First-principles data

r2SCAN+rVV10 predicts that the band of the skeletal bend at N bonded to two C and two Mo (mixed with the rock of CH3 bonded to N; symmetric Mo-N stretch of N bonded to two C and two Mo; one mode per cell) at the reacting site before the step NMe2* → NMe* + CH3* (earlier: NMe2 is adsorbed alone) on bare Mo(110) (1.1 nm² cell) has a share of the named motion in the band of 49 %.
r2SCAN+rVV10 gives the band of the rock of CH3 bonded to N (mixed with the antisymmetric N-C stretch of CH3 bonded to N; the 4th highest in wavenumber of 4 such; 4 modes per cell) at the reacting site after the step O-H* + SiMe2(NMe2)2 → O-SiMe(NMe2)2* + CH4 on alpha-cristobalite SiO2 (101) surface carrying 4.9 × 10¹⁴ single silanols/cm² (computational cell 1.6 nm² in area) (remark: the product may have lower forms) a share of the named motion in the band of 73 %.
r2SCAN+rVV10 gives the band of the torsion of CH3 bonded to N (3 modes per cell) at the reacting site after the step Hf(NMe2)4 → Hf(NMe2)3* + NMe2* on Ru(0001) covered by a quarter monolayer of hcp-hollow O in a (2×2) structure (computational cell 1.0 nm² in area) (remark: the product may have lower forms) a share of the named motion in the band of 50 %.
r2SCAN+rVV10 predicts that the band of the antisymmetric Mo-Cl stretch of Cl bonded to Hf and Mo (mixed with the skeletal bend at Mo bonded to four Cl and two O; one mode per cell) at the reacting site after the step MoCl5 → MoCl4* + Cl* on bare monoclinic HfO2 (-111) slab (computational cell 1.3 nm² in area) (remark: the product may have lower forms; less sure, as it couples to atoms that were held) has a share of the named motion in the band of 63 %.